amorphous Hf₂₂Ti₇.₅Nb₃.₃O₆₇.₂ was studied in r2SCAN+rVV10 (remark: a learned potential made the glass), where its harmonic heat capacity (100 K) equals 0.134 J/(g K), its harmonic heat capacity (150 K) equals 0.202 J/(g K), its harmonic heat capacity (200 K) equals 0.257 J/(g K), its harmonic heat capacity (250 K) equals 0.298 J/(g K), its harmonic heat capacity (300 K) equals 0.329 J/(g K) and its harmonic heat capacity (400 K) equals 0.368 J/(g K).
amorphous Al₃₂.₁Mg₅.₆Ta₂.₄O₅₉.₈ was studied in r2SCAN+rVV10 (remark: a learned potential made the glass), where its mean Born charge (Al) equals 2.74 e, its mean Born charge (Mg) equals 2.07 e, its mean Born charge (O) equals -1.86 e and its mean Born charge (Ta) equals 4.85 e.
Within r2SCAN+rVV10, amorphous Si₃₂.₉Ca₈.₂O₂₈.₂N₃₀.₆ (remark: a learned potential made the glass) is found to have a Cahill-Pohl minimum thermal conductivity at 300 K of 1.3 W/(m K), a Cahill-Pohl minimum thermal conductivity at high temperature of 1.7 W/(m K), a longitudinal speed of sound of 7.73 km/s and a transverse speed of sound of 4.40 km/s.
Within hybrid DFT (HSE06), a Ta dopant on a Hf site in amorphous La₂Hf₂O₇ (site-averaged) (remark: this method missed its lab check; a learned potential made the glass) is found to have a vertical level above valence band (charge 0 to +1) of 3.14 eV, a vertical level below conduction band (charge 0 to +1) of 2.19 eV, a vertical level above valence band (charge -1 to 0) of 3.06 eV and a vertical level below conduction band (charge -1 to 0) of 2.30 eV.